First-principles data

rhombohedral CuCoMo3Nb3 in #146, Ru substitutional on Cu, site fraction 1/4 by GGA-PBEsol -> density of states within about 0.4 eV of the Fermi energy 1.076 states/eV per atom, electron spin polarization in an energy window around EF 1.35 %, total magnetic moment per cell 3.917 μB, maximum spin magnetic moment on a single atom 0.713 μB
CoCu2Al4 in C2/m by GGA-PBEsol -> frequency of the lowest Γ-point optical mode (negative values denote imaginary frequencies) 80.57 cm-1
CoAlCl6, sheet by HSE -> calculated maximum gap around the Fermi energy 3.647 eV, calculated gap between the highest occupied and lowest unoccupied levels 3.647 eV
tetragonal PtFeMn6 in #123 by r²SCAN -> density of states within about 0.4 eV of the Fermi energy 0.614 states/eV per atom, electron spin polarization in an energy window around EF -47.81 %, maximum spin magnetic moment on a single atom 4.056 μB
Hf3S3Se2Te, neutral antisite S on the Se sublattice (site 1 of 2) in a sheet, simulation box of 27 atoms by HSE -> calculated maximum gap around the Fermi energy 0.804 eV, calculated gap between the highest occupied and lowest unoccupied levels 0.804 eV
rhombohedral RuY7I12 in #148, Br substitutional on I (site 1 of 2), site fraction 1/24 by r²SCAN -> density of states within about 0.4 eV of the Fermi energy 0.365 states/eV per atom, electron spin polarization in an energy window around EF -26.60 %, maximum spin magnetic moment on a single atom 0.185 μB
rhombohedral Pd6Te5S in #155 by r²SCAN -> density of states within about 0.4 eV of the Fermi energy 0.518 states/eV per atom, mixing enthalpy with respect to P63/mmc PdTe and P63/mmc PdS 24.34 meV/atom
YSc4AlN6 in C2/m by DD-r²SCANH -> calculated maximum gap around the Fermi energy 1.319 eV, calculated gap between the highest occupied and lowest unoccupied levels 1.319 eV